Formula, Space group, Case, Theory, Result
Cs₂CaClI₃(010), "Immm, no. 71", 6.0 Å thick layer, DFT (PBEsol), calculated min. direct gap 4.207 eV
Rb₄Al₃In₃, "Imm2, no. 44", -, MACE-MPA-0 (machine-learned potential), highest Gamma-point phonon wavenumber of the calculated cell 238.4 cm^-1
Rh₂Ir₅Pt, "C222, no. 21", -, SCAN+rVV10, volume 13.6 A^3/atom
Mg₃Y₃Ir₂Al, "P31m, no. 157", "substitutional Pd impurity at the Ir site, 1 out of 6", PET-OMat-S (machine-learned potential), ΔE_sub -0.20 eV